rev-vdW-DF2 run on CH3CH2I* → C2H5* + I* on Ru(0001) precovered with 2.9 PF3/nm², slab area 1.02 × 10⁻¹⁴ cm² per cell finished: d(C–I) at the transition state for the bond being cleaved = 2.52 Å, TS imaginary mode frequency with a frozen slab (absolute value) = 237 cm⁻¹, Bader charge on the adsorbate in the transition state (net) = 0.12 e, ZPE difference between transition state and initial state = -0.08 eV